At the r2SCAN meta-GGA level, Nb2Zr2C3 (001) (C2/m) (5.3 Å slab) shows an average distance from each atom to its closest neighbor of 2.158 Å, a distance between the top and bottom atomic planes of the slab of 3.572 Å and a shortest nearest-neighbor distance of 2.065 Å.

At the r2SCAN meta-GGA level, Pd2ThGe2 (100) (I4/mmm) (6.4 Å slab) shows an average distance from each atom to its closest neighbor of 2.604 Å, a distance between the top and bottom atomic planes of the slab of 4.751 Å and a shortest nearest-neighbor distance of 2.434 Å.

At the r2SCAN meta-GGA level, Y6P5As (010) (C2/m) (11.9 Å slab) shows an average distance from each atom to its closest neighbor of 2.764 Å, a distance between the top and bottom atomic planes of the slab of 10.12 Å and a shortest nearest-neighbor distance of 2.702 Å.

According to HSE06 hybrid DFT, the (100) surface of Ba2CdB2O6 (C2/m) (4.2 Å film) has an average distance from each atom to its closest neighbor of 1.695 Å, a distance between the top and bottom atomic planes of the slab of 3.861 Å and a shortest nearest-neighbor distance of 1.356 Å.

At the r2SCAN meta-GGA level, Ni4Sc5Mg (110) (P4/mmm) (6.7 Å slab) shows an average distance from each atom to its closest neighbor of 2.665 Å, a distance between the top and bottom atomic planes of the slab of 4.535 Å and a shortest nearest-neighbor distance of 2.498 Å.

According to DFT (PBEsol), the (110) surface of CrIr5 (Amm2) (5.7 Å film) (remark: doubtful) has an average distance from each atom to its closest neighbor of 2.543 Å, a distance between the top and bottom atomic planes of the slab of 4.364 Å and a shortest nearest-neighbor distance of 2.466 Å.

According to r2SCAN meta-GGA, Pd3V (0001) (P63/mmc) (4.4 Å slab) has an average distance from each atom to its closest neighbor of 2.553 Å, a distance between the top and bottom atomic planes of the slab of 2.326 Å and a shortest nearest-neighbor distance of 2.553 Å.

According to DFT (PBEsol), PdCo2 (10-10) (P-62m) (15.5 Å slab) has an average distance from each atom to its closest neighbor of 2.460 Å, a distance between the top and bottom atomic planes of the slab of 14.49 Å and a shortest nearest-neighbor distance of 2.293 Å.

According to r2SCAN meta-GGA, TaHfC2 (110) (P4/nmm) (6.8 Å slab) has an average distance from each atom to its closest neighbor of 2.192 Å, a distance between the top and bottom atomic planes of the slab of 4.692 Å and a shortest nearest-neighbor distance of 2.077 Å.

At the DFT (PBEsol) level, rubidium tin trichloride (010) (Amm2) (11.4 Å slab) shows an average distance from each atom to its closest neighbor of 2.760 Å, a distance between the top and bottom atomic planes of the slab of 9.855 Å and a shortest nearest-neighbor distance of 2.526 Å.

According to r2SCAN meta-GGA, NiMgSi (010) (Pnma) (5.9 Å slab) has an average distance from each atom to its closest neighbor of 2.381 Å, a distance between the top and bottom atomic planes of the slab of 4.404 Å and a shortest nearest-neighbor distance of 2.240 Å.

According to r2SCAN meta-GGA, lanthanum platinum bismuthide (11-20) (P63mc) (4.7 Å slab) has an average distance from each atom to its closest neighbor of 2.821 Å, a distance between the top and bottom atomic planes of the slab of 3.401 Å and a shortest nearest-neighbor distance of 2.818 Å.

According to r2SCAN meta-GGA, IrZr2 (101) (I4/mcm) (10.6 Å slab) has an average distance from each atom to its closest neighbor of 2.691 Å, a distance between the top and bottom atomic planes of the slab of 9.140 Å and a shortest nearest-neighbor distance of 2.638 Å.

At the r2SCAN meta-GGA level, NiPt2Co2Fe5 (110) (P4mm) (3.8 Å slab) shows an average distance from each atom to its closest neighbor of 2.442 Å, a distance between the top and bottom atomic planes of the slab of 2.134 Å and a shortest nearest-neighbor distance of 2.353 Å.

According to r2SCAN meta-GGA, BiCoLa3 (100) (I4/mcm) (7.4 Å slab) has an average distance from each atom to its closest neighbor of 2.697 Å, a distance between the top and bottom atomic planes of the slab of 6.334 Å and a shortest nearest-neighbor distance of 2.239 Å.

At the r2SCAN meta-GGA level, RhY3 (100) (Pnma) (3.5 Å slab) shows an average distance from each atom to its closest neighbor of 2.634 Å, a distance between the top and bottom atomic planes of the slab of 3.257 Å and a shortest nearest-neighbor distance of 2.478 Å.